When GaAuZr (P-6m2, #187) is calculated with DFT-r2SCAN, the reflectance at 450 nm is 52 %, the reflectance at 550 nm is 57 %, the reflectance at 633 nm is 54 % and the reflectance at 650 nm is 54 %.
When GaZnPd2La (I-4m2, #119) is calculated with DFT-r2SCAN, the reflectance at 450 nm is 48 %, the reflectance at 550 nm is 55 %, the reflectance at 633 nm is 66 % and the reflectance at 650 nm is 66 %.
When Zr2Si2TeS (P4mm, #99) is calculated with DFT-r2SCAN, the reflectance at 450 nm is 42 %, the reflectance at 550 nm is 40 %, the reflectance at 633 nm is 41 % and the reflectance at 650 nm is 41 %.
We ran DFT-r2SCAN on Zn9Cu2Ni (P-1, #2) and found that its reflectance at 450 nm is 67 %, its reflectance at 550 nm is 70 %, its reflectance at 633 nm is 70 % and its reflectance at 650 nm is 70 %.
We ran DFT-r2SCAN on Ga4Ba (I4/mmm, #139) and found that its reflectance at 450 nm is 62 %, its reflectance at 550 nm is 57 %, its reflectance at 633 nm is 58 % and its reflectance at 650 nm is 58 %.
We ran DFT-r2SCAN on Al4Pd2LaCa (Amm2, #38) and found that its reflectance at 450 nm is 55 %, its reflectance at 550 nm is 53 %, its reflectance at 633 nm is 52 % and its reflectance at 650 nm is 52 %.
When Pd6AuSb (P4/mmm) is calculated with DFT-r2SCAN, the reflectance at 450 nm is 57 %, the reflectance at 550 nm is 57 %, the reflectance at 633 nm is 63 % and the reflectance at 650 nm is 64 %.
When Mn3ScC2 (Amm2, #38) is calculated with DFT-r2SCAN, the reflectance at 450 nm is 46 %, the reflectance at 550 nm is 48 %, the reflectance at 633 nm is 49 % and the reflectance at 650 nm is 49 %.
When HgPdNa (Imma, #74) is calculated with DFT-r2SCAN, the reflectance at 450 nm is 56 %, the reflectance at 550 nm is 61 %, the reflectance at 633 nm is 62 % and the reflectance at 650 nm is 63 %.
When Mn2TaTi3 (P4/mmm, #123) is calculated with DFT-r2SCAN, the reflectance at 450 nm is 53 %, the reflectance at 550 nm is 52 %, the reflectance at 633 nm is 52 % and the reflectance at 650 nm is 52 %.
When HgSbP (P3m1, #156) is calculated with r²SCAN+rVV10, the reflectance at 450 nm is 70 %, the reflectance at 550 nm is 65 %, the reflectance at 633 nm is 58 % and the reflectance at 650 nm is 58 %.
We ran DFT-r2SCAN on YScPd4Al2 (P-6m2) and found that its reflectance at 450 nm is 44 %, its reflectance at 550 nm is 35 %, its reflectance at 633 nm is 59 % and its reflectance at 650 nm is 62 %.